Computed values

We ran GGA-PBE on a neutral La vacancy in LaYCu2Sb4 (P4mm, no. 99) (32-site supercell) and found that its DOS within ~0.4 eV of EF is 0.349 states/eV per atom.

When the (1 0 0) surface of VMnC (I-4m2, no. 119) (film 5.9 angstroms in thickness) is calculated with PW91 (remark: doubtful), the workfunction is 4.35 eV.

We ran optB88-vdW on the (1 1 0) surface of V2W3 (C2/m, no. 12) (film 4.1 angstroms in thickness) and found that its DOS within ~0.2 eV of EF is 1.140 states/eV per atom.

When the (110) surface of chalcopyrite AgGaS2 (I-42d) (8.2 Å film) is calculated with r2SCAN+D4, the calculated direct gap Eg,dir is 2.269 eV. Experimentally, bulk AgGaS2 (chalcopyrite, I-42d) has a band gap of 2.73 eV (300 K).

When MgCo6Ge6 (P6/mmm) is calculated with r²SCAN, the formation energy per atom is -0.10 eV per atom.

When AlInGaAs3 (Cc, no. 9) is calculated with GGA-PBEsol, the volume per atom is 24.5 Å³/atom.

We ran GGA-PBE on Al5GaPAs2Sb3 (Pm) and found that its electron effective mass is 0.11 m₀.

When the (1 1 0) surface of cubic VFeSb (film 10.2 angstroms in thickness) is calculated with GGA-PBE (remark: doubtful), the workfunction is 4.24 eV.

We ran PET-OMat-S (machine-learned potential) on a Cr-on-Mo substitution in WMoS3Se (P3m1, no. 156) (1 of 4 replaced) (remark: doubtful: it includes the strain energy of another functional's geometry) and found that its substitution energy is 0.66 eV.

When an In-on-Si substitution in FeB-type LaSi (6.25% In substitution) is calculated with DFT-LDA, the DOS within ~0.4 eV of EF is 0.821 states/eV per atom.

When the (0 1 0) surface of PtPdGeSi (Pmc2_1, no. 26) (film 6.2 angstroms in thickness) is calculated with MACE-MPA-0 (machine-learned potential), the surface energy σ is 1.49 J m-2.

We ran GGA-PBEsol on the (1 0 0) surface of Ni3Fe (I4/mmm, no. 139) (film 7.0 angstroms in thickness) and found that its average distance from each atom to its closest neighbor is 2.410 Å, its vertical distance between the film's topmost and bottommost nuclei is 5.161 Å and its smallest interatomic separation is 2.401 Å.

When a P-on-Se substitution (site 2 of 2) in W2SSe2Te (P3m1, no. 156) (25% P substitution) is calculated with r2SCAN+D3(BJ), the lattice constant a is 3.315 Å, the c is 13.00 Å, the average distance from the impurity site to the 3 nearest atoms is 2.381 Å and the relative change in volume per atom is -1.426 %.

We ran HSE06@PBE on the (11-20) surface of MgCdSSe (P3m1, no. 156) (film 4.2 angstroms in thickness) and found that its ionization energy is 7.02 eV.

When Ge substituting for Ga (site 4 of 4) in InGaSe2 (P3m1) (25% Ge) is calculated with PBE+D3(BJ), the lattice constant a is 3.938 Å, the c is 32.56 Å, the average distance from the impurity site to the 4 nearest atoms is 2.527 Å and the relative change in volume per atom is 1.418 %.

We ran GGA-PBE on BaSrHf2O6 (I-42m, no. 121) and found that its lattice constant a is 5.869 Å, its c is 8.400 Å, its crystallographic density Dx is 7.782 g cm⁻³, its average distance from each atom to its closest neighbor is 2.228 Å and its smallest interatomic separation is 2.100 Å.

When a neutral Se vacancy (next to 3 Ga) in CuGa5Se8 (P-42m, no. 111) (28-site supercell) is calculated with GGA-PBEsol, the avg. 1NN radial relaxation around the defect (+ outward, − inward) is -0.346 Å and the maximum host-atom displacement is 0.698 Å.

When the (11-20) surface of NaNbO2 (P6_3/mmc, no. 194) (film 7.4 angstroms in thickness) is calculated with GGA-PBE, the surface energy σ is 1.72 J m-2.

When Sc2YAlSi4O14 (C2, no. 5) is calculated with WC (remark: doubtful), the electron effective mass is 5.33 m₀.

When InGa3Te4 (P3m1) (under +2% of biaxial strain in the (0001) plane) is calculated with PBE+D3(BJ), the lattice constant a is 4.216 Å and the c is 16.50 Å.

We ran GGA-PBE on the (0 1 0) surface of ordered Hf0.5Zr0.5O2 (Pc, no. 7) (film 15.9 angstroms in thickness) and found that its surface energy σ is 1.23 J m-2.

We ran PW91 on a 2D sheet of V2MoO8 (remark: doubtful: it includes the strain energy of another functional's geometry) and found that its formation energy per atom is -2.15 eV per atom.

When Al substituting for Sn in SnSi3 (R-3m) (1 in 8) is calculated with r²SCAN, the lattice constant a is 4.017 Å, the c is 39.91 Å, the average distance from the impurity site to the 4 nearest atoms is 2.435 Å and the relative change in volume per atom is -1.290 %.

We ran WC on TiVSi4 (F222) and found that its DOS within ~0.2 eV of EF is 0.327 states/eV per atom.